DFT results

At the transition-state theory on r2SCAN+rVV10 level, a single Pt adatom on bare NiSi(010), in the setting Pnma, whose b is the shortest axis (remark: this method missed its lab check on barriers; probably depends on the cell's size; the thin slab distorts; the surface is metastable, as it has a lower form) shows a rate per path of hopping in the second easiest direction (25 °C) of 2.5e-29 s⁻¹, a rate per path of hopping in the second easiest direction (100 °C) of 4.8e-21 s⁻¹, a rate per path of hopping in the second easiest direction (250 °C) of 1.3e-11 s⁻¹ and a rate per path of hopping in the second easiest direction (400 °C) of 2.3e-06 s⁻¹.